Computed values

| formula | space group | system | functional | result |
|---|---|---|---|---|
| Cs<sub>4</sub>Co<sub>3</sub>O<sub>8</sub> | P-4 | - | r²SCAN+U | calculated VBM–CBM gap 0.9 eV |
| La<sub>2</sub>CuScS<sub>5</sub> | Cmc2<sub>1</sub> | non-spin-polarized | PBE | formation energy from the elements -1.8 eV per atom |
| CsMn<sub>2</sub>SbS | I4mm | - | r²SCAN+rVV10 | maximum altermagnetic splitting ΔE<sub>max</sub> 0.71 eV; mean altermagnetic band splitting 0.296 eV; energy of the lowest non-altermagnetic order relative to the lowest altermagnetic order 1.1 meV per magnetic atom |
| iron(III) antimonate (FeSbO<sub>4</sub>) | I4<sub>1</sub>md | - | PBE0 | total magnetic moment per atom 0.0 μB per atom |